PbWO4 in I41/a, no. 88, using the CaWO4 cell parameters
functional: r2SCAN
lowest zone-center optical phonon frequency (negative if imaginary): 29.81 cm-1

AgPbTeF in P4/nmm, no. 129, at p = 6 GPa
functional: rev-vdW-DF2
computed band gap: 0.79 eV

Pb3HgSnTe5 in R3m, no. 160
functional: optB86b-vdW
remark: doubtful: it includes the strain energy of another functional's geometry
ΔHf: -0.28 eV per atom

K2CdTe2 in Ibam, no. 72
functional: PBEsol
ΔHf: -0.83 eV per atom

RuRh4Al5 in P4/m, no. 83
functional: MACE-MPA-0 (machine-learned potential)
lowest zone-center optical phonon frequency (negative if imaginary): 123.6 cm-1

Hf2Ti3VN6 in P-3m1, no. 164
functional: PET-MAD-S 1.6 (machine-learned potential)
arithmetic mean of the Voigt and Reuss shear moduli: 146.8 GPa
polycrystalline Young's modulus (Hill): 368.0 GPa
elastic constant C11: 424.4 GPa
elastic constant C12: 138.8 GPa
elastic constant C13: 175.0 GPa
elastic constant C33: 411.8 GPa

CdSe in R3m, no. 160, uniaxially strained by -3% along [1-100], zero transverse strain
functional: DSH
computed Eg (direct): 1.723 eV
measured: unstrained CdSe (hexagonal, P63mc): band gap = 1.7 eV

MgCuAl in Imma, no. 74
functional: PBEsol
V/N: 15.5 Å³ per atom